Task: estimate the HSE06 on r2SCAN geometries result for a Zn atom (neighbours O at 1.92, 1.96 and 1.99 Å; H at 1.69 Å; nearest metal Ga at 2.91 Å; 1.69 Å from the defect) at an O vacancy holding one H (charge -1; as H on metal; the missing O was bonded to 1 Ga and 3 Zn; nearest metals Zn at 1.7 Å, Zn at 1.8 Å, Zn at 2.3 Å, Ga at 2.8 Å and In at 3.5 Å) in a-In–Ga–Zn–O with cation ratio In:Ga:Zn = 1:2:1 (remark: such values missed their lab check; a learned potential made the glass; metals trap two of the electrons, and in HSE06 such forms are almost never as stable as charge +1).
Answer: ⁶⁷Zn NMR quadrupolar coupling parameter C_Q 19.1 MHz and asymmetry ηQ of the quadrupole coupling tensor 0.71

Q: What does HSE06+rVV10 on r2SCAN+rVV10 geometries give for one Re atom on free-standing monolayer h-BN with a V_B + 3 O complex (single B vacancy, 3 rim atoms replaced by O) (remark: the same calculation in r2SCAN+rVV10 missed its lab check; the top is a crossing of two electronic states)?
A: The transition-state energy of through-layer migration, adatom on the pristine layer as reference is 2.07 eV.

Task: estimate the rev-vdW-DF2 on r2SCAN+rVV10 geometries result for the reaction Al-O + H2O → Al-OH + H-O of one molecule with one Al-O bond in Al₂O₃ in non-crystalline form (at one 1.83 Å bond picked for a low transition state and for a low product, with the attacked Al bonded to 5 O, and the leaving O to 3 Al at angles of 118° and 148° to the bond) (remark: barely checked against measurements; a learned potential made the glass; other bonds change too; probably about 0.2 eV too low, to judge by coupled cluster on molecules; the search is unsure in glasses with a metal; includes a lasting rearrangement of the glass).
Answer: ETS (vs. free gas + empty glass) -0.78 eV

Q: What does HSE give for an O atom (bonded to 1 Ga at 1.91 Å, 2 Zn at 2.02 to 2.27 Å and 1 In at 2.25 Å; 2.4 Å from the defect's centre; 5.1 Å into the amorphous InGaZnO4 from the interface) at an O vacancy (charge 0; 6.4 Å into the amorphous InGaZnO4 from the interface) in a stack of amorphous Al₂O₃ film on amorphous InGaZnO₄ (remark: one small model of the interface)?
A: The IAO partial charge on O in the ground state is -1.01 e.

Q: What does HSE give for H interstitial in amorphous In-Ga-Zn-O (In:Ga:Zn = 2:3:1) (174-atom sample no. 3) (remark: a learned potential made the glass; not checked against measurements; the RPA puts such levels lower in energy; the trap may ionise in a larger cell)?
A: The (+1/-1) charge transition level below the conduction band minimum, between the most stable site of each charge state is -0.35 eV.

Task: estimate the r2SCAN on HSE06 geometries result for a missing oxygen atom in rutile TiO₂ (space group P4₂/mnm) (charge +1, spin 1/2, about Cs symmetry, nucleus: Ti with 6 O at 1.91 to 1.99 Å, 3.51 Å from the atom with the most spin) (remark: the defect's images may have set the spin's place; its structure isn't quite that of the measured centre).
Answer: Voronoi spin population of the atom 0.029 electrons

Q: What does optB88-vdW//rev-vdW-DF2 give for the formation of surface-bound Al(Me-amd) and C₂H₅ species from adsorbed Al(Me-amd)(C₂H₅) on the Al/Co-terminated (110) facet of CoAl (Me-amd: N,N'-dimethylacetamidinate) (remark: this method puts whole depositions too far uphill)?
A: The reaction energy at infinite separation of the adsorbed species is -0.04 eV.

Q: What does RPBE//rev-vdW-DF2 give for the reaction Al(CH3CH(CH2)CH3)(iPr-amd)* → Al(CH3CH(CH2)CH3)* + iPr-amd* on Al/Ni-terminated NiAl(110) (iPr-amd: N,N'-diisopropylacetamidinate) (remark: this method puts whole depositions too far uphill)?
A: The reaction energy at infinite separation of the adsorbed species is 0.32 eV.

Task: estimate the dielectric-dependent r2SCAN hybrid on r2SCAN geometries result for Ti_Ga at an a-type edge threading dislocation in GaN (space group P6₃mc) (Burgers vector 1/3⟨11-20⟩, line along [0001], glide plane (1-100), core structure: 5/7 ring, one defect per 10.4 Å of line) (remark: the same calculation in r2SCAN missed its lab check in Si; the core shifts or is rebuilt, so it depends on the defects' spacing).
Answer: defect–dislocation interaction energy at defect charge q = +1, with attraction counted as positive 0.43 eV

Task: estimate the PBE0-D3(BJ)/SMD//B3LYP-D4 result for the aqueous cleavage of the Si-H bond of Si(GeH3)2F-H (a cluster model of SiGe) by HF (3 further explicit waters, etchant at 1 mol/L, associative path) (remark: this method missed its lab check; the change with temperature is unreliable).
Answer: log10 of the reaction rate per bond in 1/s from the Eyring equation at 80 °C with 1 M etchant 2.9

Task: estimate the harmonic transition-state theory on optB88-vdW//rev-vdW-DF2 result for the surface reaction CH₃OH* + Br* ⟶ CH₃O* + HBr* on the Mo(110) slab (remark: the same calculation in rev-vdW-DF2 missed its lab check on barriers).
Answer: log10 of the forward rate constant in site⁻¹ s⁻¹ at 200 °C and unit coverages 0.3, log10 of the forward rate constant in site⁻¹ s⁻¹ at 300 °C and unit coverages 2.4, log10 of the forward rate constant in site⁻¹ s⁻¹ at 400 °C and unit coverages 3.9 and log10 of the reverse reaction rate per site in s⁻¹ at unit coverages and 300 °C 10.1

Task: estimate the r²SCAN result for Ca-doped wurtzite ZnO with Ca on 4.17% of cation sites (stress-free, one quasi-random Zn46Ca2O48 cell) (remark: not checked against measurements).
Answer: longitudinal wave velocity along the c axis at constant electric displacement 6.36 km s⁻¹

Task: estimate the transition-state theory with Eckart tunneling on ωB97M-V//ωB97X-D3(BJ) result for TiCl₄ + Al(CH₃)₃ → Ti(CH₃)Cl₃ + Al(CH₃)₂Cl (gas-phase ligand exchange) (remark: not checked against measurements; overstated, as the saddle lies below the reactants).
Answer: decadic logarithm of the reaction rate constant in cm³ per molecule per second at 100 °C in the high-pressure limit -12.2, decadic logarithm of the reaction rate constant in cm³ per molecule per second at 200 °C in the high-pressure limit -12.6, decadic logarithm of the reaction rate constant in cm³ per molecule per second at 300 °C in the high-pressure limit -12.9 and decadic logarithm of the reaction rate constant in cm³ per molecule per second at 400 °C in the high-pressure limit -13.0

Q: What does r²SCAN give for an O atom (bonded to 3 In and 1 Zn; 3.16 Å from the defect) at interstitial H (charge +1; as a hydroxyl; nearest metals Zn at 2.4 Å, In at 2.6 Å, Ga at 2.6 Å, In at 2.8 Å and In at 2.9 Å) in amorphous InGaZnO₄ cooled from the melt at 270 K/ps (remark: such values missed their lab check; a learned potential made the glass)?
A: The C_Q(¹⁷O) is -2.35 MHz and the asymmetry ηQ of the quadrupole coupling tensor is 0.72.

Q: What does GGA-PBEsol give for Sc/Nb co-doped orthorhombic Pbcn HfO₂ with 12.5% Sc and 12.5% Nb on the cation sites (stress-free, one quasi-random Hf24Sc4Nb4O64 cell) (remark: not checked against measurements)?
A: The shortest pseudocubic lattice parameter is 4.875 Å, the intermediate edge length of the pseudocubic cell is 5.180 Å and the long-axis lattice parameter of the pseudocubic cell is 5.707 Å.

Task: estimate the DD-RSH-CAM result for a sulfur dopant on an oxygen site in hafnon (HfSiO₄).
Answer: nearest-neighbour S–O distance, charge state +4 1.59 Å, displacement of S from the lattice site in charge state +4 1.05 Å, nearest-neighbour S–O distance, charge state +2 1.65 Å, displacement of S from the lattice site in charge state +2 0.75 Å, nearest-neighbour S–Si distance, charge state 0 1.99 Å and displacement of S from the lattice site in charge state 0 0.10 Å

Q: What does optB88-vdW//rev-vdW-DF2 give for Al(C₂H₅)Cl surface species on a RuAl(100) slab with aluminum termination (remark: the same calculation in rev-vdW-DF2 missed its lab check)?
A: The formation energy relative to Al(s), CH₄(g), HCl(g) and H₂(g) is -0.83 eV.

Task: estimate the scalar-relativistic ωB97M-V result for an isolated pair of neutral Cd and Te atoms (lowest electronic state found, relative to the separate atoms) (remark: not checked against measurements).
Answer: V(r = 2.4 Å) -0.480 eV and V(r = 2.6 Å) -0.583 eV

Q: What does CCSD(T)//ωB97X-D3(BJ) give for the OH⁻ + RuCl fragmentation channel in DEA to gaseous RuCl(OH) (remark: not checked against measurements)?
A: The thermochemical threshold at 0 K is 2.15 eV.

Q: What does GGA-PBEsol give for the band of the symmetric Si-C stretch of CH3 bonded to Si (mixed with the motion of the slab's own bonds; one mode per cell) at the reacting site after the step O-H* + SiMe3(OEt) → O-SiMe3* + EtOH on amorphous SiO2 with 4.1 OH per nm² (1.5 nm² cell) (remark: not checked against measurements; one small patch, and a learned potential made the glass; the product may have lower forms; less sure, as it couples to atoms that were held)?
A: The IR intensity per cell with the field normal to the surface is 5.2 km/mol.

Q: What does ωB97X-D3(BJ) give for the saddle point for the gas-phase ReCl₅ + Si₂H₆ → ReHCl₄ + SiH₃SiH₂Cl ligand-exchange reaction (triplet path)?
A: The r_Re–Cl (breaking bond) is 2.42 Å, the MBO of the breaking Re–Cl bond is 0.58, the r_Si–H (breaking bond) is 1.81 Å, the MBO of the breaking Si–H bond is 0.29, the bond-forming Re···H distance is 1.71 Å and the forming-bond Re-H Mayer BO is 0.59.

Task: estimate the transition-state theory on HSE06-D3(BJ)//r2SCAN+rVV10 result for the reaction GeH2(g) + Cl* → GeH2Cl* (insertion in a surface bond) at a surface Si atom on chlorine-covered silicon (110) surface (1.25 nm² cell) (remark: not checked against measurements; includes the strain of a crowded layer).
Answer: log rate (base 10, s⁻¹ per free site) with the gas at 1 Torr as the initial state, at 400 °C -0.2, log rate (base 10, s⁻¹ per free site) with the gas at 1 Torr as the initial state, at 600 °C 0.2, log rate (base 10, s⁻¹ per free site) with the gas at 1 Torr as the initial state, at 800 °C 0.4, log rate (base 10, s⁻¹ per free site) with the gas at 1 Torr as the initial state, at 1000 °C 0.6, log10 k (s⁻¹) for barrier crossing from the adsorbed state, 400 °C 6.7 and log10 k (s⁻¹) for barrier crossing from the adsorbed state, 600 °C 7.7

Q: What does PBEsol on r2SCAN geometries give for an yttrium dopant on a silicon site in NiSi (space group Pnma) (remark: not checked against measurements)?
A: The defect formation energy of dissolved Y, chemical potentials fixed by bulk Y and bulk Si is 1.38 eV.

Task: estimate the PBE0-D3(BJ)//ωB97X-D3(BJ) result for the gas-phase dissociative ionization e⁻ + RhMeF2 → RhMeF + F⁺ + 2 e⁻ (remark: not checked against measurements).
Answer: thermochemical threshold at 0 K 21.45 eV

Task: estimate the HSE06 on r2SCAN geometries result for an O atom (bonded to 1 In and 3 Zn; 3.35 Å from the defect) at interstitial H (charge -1; as a hydroxyl; nearest metals Zn at 2.2 Å, Zn at 2.7 Å, In at 2.7 Å, Zn at 2.7 Å and Zn at 2.8 Å) in a-In–Ga–Zn–O with cation ratio In:Ga:Zn = 1:1:4 (remark: such values missed their lab check; a learned potential made the glass; it may ionize in a larger cell; metals trap two of the electrons, and in HSE06 such forms are almost never as stable as charge +1).
Answer: C_Q(¹⁷O) -1.95 MHz

Task: estimate the CCSD(T)//ωB97X-D3(BJ) result for gaseous MoCl(NCMe) (name: (acetonitrile)chloromolybdenum) (remark: not checked against measurements; a ground state's spin is unsure; spin-contaminated).
Answer: vertical electron affinity (VEA) 0.37 eV

Task: estimate the rev-vdW-DF2 result for Ni4B3 (space group Pnma).
Answer: energy of a C2/c polymorph relative to this structure 0.009 eV/atom

Q: What does rev-vdW-DF2//r2SCAN+rVV10 give for AlMe3 adsorbed on bare hexagonal La2O3(0001) (coverage 0.83 per nm², intact) (remark: not checked against measurements; counts from the monomer, though the vapour can be largely dimers)?
A: The adsorption energy (negative if bound) is -2.15 eV.

Task: estimate the transition-state theory on rev-vdW-DF2//r2SCAN+rVV10 (no better than guessing on published processes) result for the initial uptake of MoO2Br2 after the inhibitor bis(dimethylamino)dimethylsilane (100 Pa; a full layer wherever it stays) on pristine Mo(110) compared to a-SiO₂ with a surface OH density of 4.1 per nm² (precursor at 10 Pa) (remark: this method missed its lab check on sticking probabilities; first steps on ideal surfaces, not a film's selectivity; one patch of a glass that a learned potential made; the slab has a lower form; this approach missed its lab check on selectivity; uptake on Mo(110) is rough).
Answer: log10 of the ratio of the uptake rate on Mo(110) to that on SiO₂ at 250 °C 7.2

Q: What does HSE06 on r2SCAN geometries give for an O atom (bonded to 1 Ga and 3 Zn; 2.91 Å from the defect) at an O vacancy holding one H (charge -1; as H on metal; the missing O was bonded to 1 In and 2 Zn; nearest metals Zn at 1.9 Å, Zn at 2.2 Å, In at 2.4 Å, In at 2.8 Å and Zn at 3.1 Å) in a-In–Ga–Zn–O with cation ratio In:Ga:Zn = 2:1:3 (remark: such values missed their lab check; a learned potential made the glass; it may ionize in a larger cell; metals trap two of the electrons, and in HSE06 such forms are almost never as stable as charge +1)?
A: The C_Q(¹⁷O) is -3.44 MHz.

Q: What does PBE0-D3(BJ) give for gaseous GaBr3(PMe3)?
A: The dipole moment μ is 8.07 D, the HOMO eigenvalue is -7.65 eV, the calculated ΔE_HOMO-LUMO is 6.73 eV, the E_ZPE is 308.1 kJ/mol, the standard-state entropy at 298 K is 509 J/(mol K) and the strongest IR band position (harmonic) is 983 cm^-1.

Q: What does PBE0-D3(BJ)//ωB97X-D3(BJ) give for the reaction Ta(SiH₃)Cl₄(g) → TaCl₄(g) + SiH₃(g) (remark: not checked against measurements)?
A: The dissociation energy at 0 K is 1.89 eV.